Calculated properties

- CaCu2Al intermetallic [R-3m], (01-12) surface: r2SCAN meta-GGA work function 3.33 eV
- zirconium zinc nitride (Zr2ZnN) [Cmcm]: DFT (PBEsol) volume 15.2 Å³/atom
- MgSeO4 [Cmcm]: r2SCAN+U+rVV10 density 3.90 g/cm³
- indium bromide (InBr) [Cmcm], (150) surface: r2SCAN+rVV10 surface energy 0.27 J/m2